Calculated properties

* bare bixbyite Y2O3(111), reaction YCl3(CH3CN)* + 3 H* (on O) → Y vacancy holding 3 H + YCl3(CH3CN)(g) at a top Y atom (originally bonded to 5 O), 1.94 nm² cell: ωB97M-V//r2SCAN+rVV10 (remark: not checked against measurements; a state may be metastable) energy required for desorption of the etch product 6.91 eV
* fluorinated (-111) facet of m-HfO2 carrying 18.3 F per square nanometre, reaction HfCl2* + 2 F* → Hf vacancy + HfF2Cl2(g) at a top Hf atom (originally bonded to 6 F; already out on the surface, 6.3 Å from its lattice site), after surface restructuring, in a cell of 1.31 nm²: HSE06-D3(BJ)//r2SCAN+rVV10 (remark: not checked against measurements; the surface has many rebuilt forms, and lower ones may exist; the surface is metastable, as it has a lower form) energy required for desorption of the etch product 2.43 eV
* α-AlF3 (11-20) surface, reaction Al(HCOO)* + 2 F* → Al vacancy + AlF2(HCOO)(g) at a top Al atom (originally bonded to 5 F), periodic surface cell, 1.39 nm² in area: ωB97M-V//r2SCAN+rVV10 (remark: not checked against measurements) energy required for desorption of the etch product 4.65 eV
* β-ZrF4(100) decorated with a single ZrF4 unit, reaction Zr(THF)* + 4 F* → ZrF4(THF)(g) at the added Zr atom (originally bonded to 6 F), periodic surface cell, 1.54 nm² in area: RPBE//r2SCAN+rVV10 (remark: not checked against measurements) energy required for desorption of the etch product -0.12 eV
* CrF3(01-12), fivefold site, reaction Cr(acac)2* + F* → Cr vacancy + CrF(acac)2(g) at a top Cr atom (originally bonded to 5 F), periodic surface cell, 1.27 nm² in area: r2SCAN+rVV10 (remark: not checked against measurements; a state may be metastable; crowded by its periodic images; includes a rearrangement of the surface) energy required for desorption of the etch product 6.68 eV
* β-ZrF4 (-111) surface, reaction ZrH2* + 2 F* → Zr vacancy + ZrH2F2(g) at a top Zr atom (originally bonded to 6 F), periodic surface cell, 1.80 nm² in area: rev-vdW-DF2//r2SCAN+rVV10 (remark: not checked against measurements) energy required for desorption of the etch product 2.37 eV
* chlorinated (-111)-oriented slab of monoclinic HfO2 with 9.2 × 10¹⁴ chlorine atoms per cm², reaction Hf(NH2)3* + Cl* → Hf vacancy + HfCl(NH2)3(g) at a top Hf atom (originally bonded to 4 O and 3 Cl), periodic surface cell, 1.31 nm² in area: r2SCAN+rVV10 (remark: not checked against measurements; includes the strain of a crowded layer; may include a rearrangement of the surface) energy required for desorption of the etch product 3.94 eV
* CuCl(110) surface, reaction Cu(PMe3)2* + Cl* → Cu vacancy + CuCl(PMe3)2(g) at a top Cu atom (originally bonded to 3 Cl), periodic surface cell, 1.60 nm² in area: HSE06-D3(BJ)//r2SCAN+rVV10 (remark: not checked against measurements; a state may be metastable; the whole slab distorted, so it may not be the real surface) energy required for desorption of the etch product 2.52 eV
* bare β-Ga2O3(010), reaction GaCl3(TMEDA)* + 3 H* (on O) → Ga vacancy holding 3 H + GaCl3(TMEDA)(g) (TMEDA = tetramethylethylenediamine) at a top Ga atom (originally bonded to 3 O), 1.37 nm² cell: rev-vdW-DF2//r2SCAN+rVV10 (remark: not checked against measurements; a state may be metastable; the surface is metastable, as it has a lower form) energy required for desorption of the etch product 3.01 eV
* CaF2(111) surface, reaction CaH* + F* → Ca vacancy + CaHF(g) at a top Ca atom (originally bonded to 7 F), periodic surface cell, 1.52 nm² in area: ωB97M-V//r2SCAN+rVV10 (remark: not checked against measurements) energy required for desorption of the etch product 6.35 eV
* GaF3(01-12) surface with one added formula unit of GaF3, reaction GaI* + 2 F* → GaF2I(g) at the added Ga atom (originally bonded to 6 F), periodic surface cell, 2.01 nm² in area: ωB97M-V//r2SCAN+rVV10 (remark: not checked against measurements) energy required for desorption of the etch product 2.70 eV
* MnCl2(10-14) surface, reaction Mn(PF3)* + 2 Cl* → Mn vacancy + MnCl2(PF3)(g) at a top Mn atom (originally bonded to 5 Cl), periodic surface cell, 1.58 nm² in area: rev-vdW-DF2//r2SCAN+rVV10 (remark: not checked against measurements) energy required for desorption of the etch product 2.39 eV
* ScF3(100), fivefold site, reaction Sc(PEt3)* + 3 F* → Sc vacancy + ScF3(PEt3)(g) at a top Sc atom (originally bonded to 5 F), periodic surface cell, 1.62 nm² in area: r2SCAN+rVV10 (remark: not checked against measurements; includes a rearrangement of the surface; the vacancy's form may be peculiar to r2SCAN+rVV10) energy required for desorption of the etch product 5.78 eV
* fluorinated rutile SnO2(110), with 9.3 F per nm², reaction Sn(DME)* + 4 F* → Sn vacancy + SnF4(DME)(g) (DME = 1,2-dimethoxyethane) at a top Sn atom (originally bonded to 5 O and 1 F), 1.29 nm² cell: rev-vdW-DF2//r2SCAN+rVV10 (remark: not checked against measurements; a state may be metastable; sensitive to the slab's thickness) energy required for desorption of the etch product 2.58 eV
* SrF2(111) surface, reaction Sr(NMe2)2* → Sr vacancy + Sr(NMe2)2(g) at a top Sr atom (originally bonded to 7 F), periodic surface cell, 1.29 nm² in area: r2SCAN+rVV10 (remark: not checked against measurements) energy required for desorption of the etch product 5.77 eV
* LaCl3(10-10), reaction La(CH3COO)3* → La vacancy + La(CH3COO)3(g) at a top La atom (originally bonded to 8 Cl), 1.96 nm² cell: rev-vdW-DF2//r2SCAN+rVV10 (remark: not checked against measurements) energy required for desorption of the etch product 4.65 eV